Computed values

Q: What does r2SCAN+D3(BJ) give for the tin platinum sulfide SnPt3S8 [P-3m1, #164]?
A: The formation energy is -0.55 eV/atom.

Q: What does GGA-PBEsol give for the zirconium nitride Zr3N2 [R3m, #160]?
A: The formation energy is -1.51 eV/atom.

Q: What does PET-OMAD-S+D3(BJ) (machine-learned potential) give for S1 Sb6 Te8 [Cm, #8]?
A: The formation energy is -0.14 eV/atom.

Task: estimate the optPBE-vdW result for Cd2 Hg3 S1 Te4 [Cm, #8] (remark: doubtful: it includes the strain energy of another functional's geometry).
Answer: formation energy -0.22 eV/atom

Task: estimate the MACE-MPA-0+D3(BJ) (machine-learned potential) result for In1 Sb5 Se4 Te5 [Cm, #8].
Answer: formation energy -0.23 eV/atom

Q: What does GGA-PBEsol give for Cd8 S2 Se3 Te5 Zn2 [C2, #5]?
A: The formation energy is -0.47 eV/atom.

Q: What does optB88-vdW give for Ba2Zn3In4Sn [P-4m2] (remark: doubtful: it includes the strain energy of another functional's geometry)?
A: The formation energy is -0.38 eV/atom.

Task: estimate the optB88-vdW result for the tantalum tungsten silicide Ta2WSi2 [P4/mbm, #127] (remark: doubtful: it includes the strain energy of another functional's geometry).
Answer: formation energy -0.29 eV/atom

Q: What does BEEF-vdW give for HfCoSi [P4/nmm] (remark: doubtful: it includes the strain energy of another functional's geometry)?
A: The formation energy is -0.78 eV/atom.

Q: What does GGA-PBEsol give for the Fe-Ga compound FeGa [R-3m, #166]?
A: The formation energy is -0.19 eV/atom.

Task: estimate the SevenNet-l3i5 (machine-learned potential) result for the Nb-Pd compound NbPd8 [I4/mmm, #139].
Answer: formation energy -0.30 eV/atom

Q: What does PBEsol+D3(BJ) give for the cesium rubidium bismuth hydride Cs3RbBi4H4 [P1, #1] (remark: doubtful: it includes the strain energy of another functional's geometry)?
A: The formation energy is -0.17 eV/atom.

Task: estimate the r2SCAN meta-GGA result for Ba1 Pb4 S4 Te1 [Imm2, #44].
Answer: formation energy -0.96 eV/atom

Task: estimate the r2SCAN meta-GGA result for S1 Sc4 Te5 [C2/m, #12].
Answer: formation energy -1.48 eV/atom

Q: What does SG4 give for the Ti-Pt compound Ti2Pt3 [Cmcm, #63] (remark: doubtful: it includes the strain energy of another functional's geometry)?
A: The formation energy is -0.91 eV/atom.

Task: estimate the r2SCAN meta-GGA result for Ge1 In1 Te3 [P-31m, #162] (remark: doubtful: it includes the strain energy of another functional's geometry).
Answer: formation energy -0.27 eV/atom

Q: What does PET-MAD-S 1.6 (machine-learned potential) give for Pb6TeSe3Br4 [P1]?
A: The formation energy is -0.86 eV/atom.

Task: estimate the optPBE-vdW result for the Hf-V-Bi compound HfV3Bi2 [Cmcm, #63] (remark: doubtful: it includes the strain energy of another functional's geometry).
Answer: formation energy 0.07 eV/atom

Task: estimate the r2SCAN meta-GGA result for the niobium iron phosphide NbFeP [Pnma, #62] (remark: doubtful: it includes the strain energy of another functional's geometry).
Answer: formation energy -0.77 eV/atom

Task: estimate the r2SCAN meta-GGA result for AgInSn2 [P4/mmm].
Answer: formation energy 0.13 eV/atom

Task: estimate the GGA-PBEsol result for Ti2Si5C7 [R3m].
Answer: formation energy -0.16 eV/atom

Task: estimate the r2SCAN+SOC result for the Nb-Rh compound Nb2Rh [I4/mcm, #140] (remark: doubtful: it includes the strain energy of another functional's geometry).
Answer: formation energy -0.29 eV/atom

Q: What does MS-B86bl give for the Ni-Pt compound Ni5Pt4 [I4/mmm, #139] (remark: doubtful: it includes the strain energy of another functional's geometry)?
A: The formation energy is -0.10 eV/atom.

Task: estimate the GGA-PBEsol result for the Hf-Ti-Pt-In compound HfTiPt9In [I4/mmm, #139].
Answer: formation energy -0.83 eV/atom